Computed values

compound	space group	case	theory	remark	result
GaAl₂As₃	C2/m	neutral As-on-Ga antisite (AsGa), 30-atom cell	WC	-	density of states within about 0.4 eV of the Fermi level 0.404 states/eV per atom
ordered Sn₀.₅Si₁.₅GeC	Cm	-	GFN1-xTB (tight binding)	-	density of states within about 0.4 eV of the Fermi level 0.131 states/eV per atom
Ti₂CN	Pmmm	Ti-site Zr (ZrTi) (next to 6 N), 16.7% Zr	LDA	-	density of states within about 0.4 eV of the Fermi level 0.301 states/eV per atom
AlCu	P6₃/mmc	Cu-site Au (AuCu), 5.56% Au	r²SCAN	-	density of states within about 0.4 eV of the Fermi level 0.213 states/eV per atom
ScTaFeCo	P4mm	neutral Sc vacancy, 32-atom cell	GGA-PBE	-	density of states within about 0.4 eV of the Fermi level 0.681 states/eV per atom; spin polarisation near the Fermi level 27.47 %; net spin moment of the cell 5.984 μB; largest spin moment on one atom 0.772 μB
TaMoS₄	P-6m2	S-site Cl (ClS) (next to 3 Mo), 6.25% Cl	LDA	-	density of states within about 0.4 eV of the Fermi level 0.437 states/eV per atom
KNi₂Se₂	I4/mmm	-	GGA-PBEsol	-	density of states within about 0.4 eV of the Fermi level 1.044 states/eV per atom
palladium	-	-	GGA-PBE	doubtful	density of states within about 0.4 eV of the Fermi level 1.606 states/eV per atom
Hf2TiC3	P-3m1	-	WC	-	density of states within about 0.4 eV of the Fermi level 0.153 states/eV per atom
ZrTiS2Se2	P-3m1	P substituting for Se, 25% P	PBE+D3(BJ)	-	density of states within about 0.4 eV of the Fermi level 0.305 states/eV per atom
In2BAs3	P3m1	neutral As vacancy (next to 1 B), under +3% of biaxial strain in the (0001) plane (on the ordered crystal's own axes), 24-atom cell	WC	-	density of states within about 0.4 eV of the Fermi level 0.196 states/eV per atom
Si2CGe	P3m1	neutral Ge vacancy (site 2 of 3), 36-atom cell	GGA-PBE	-	density of states within about 0.4 eV of the Fermi level 0.159 states/eV per atom
SrMg₂	P6₃/mmc	-	GGA-PBE	-	density of states within about 0.4 eV of the Fermi level 0.690 states/eV per atom
PtAg₃Cu₄	Cm	-	r2SCAN+rVV10	-	density of states within about 0.4 eV of the Fermi level 0.298 states/eV per atom
Si3C	P3m1	neutral H interstitial, 36-atom cell	r²SCAN	-	density of states within about 0.4 eV of the Fermi level 0.155 states/eV per atom
W₂Ti₂C₃Si	P-3m1	-	WC	-	density of states within about 0.4 eV of the Fermi level 0.399 states/eV per atom